Computed values

the learned potential PET-OMATPES predicts that Mn4NI5 in I-4 has an E(lowest other structure found) − E(crystal) from an ML potential at its own optimized geometries of -45 meV per atom. r²SCAN gives ZrCu2Cl6 in P-3, trigonal a bulk modulus B of 12 GPa.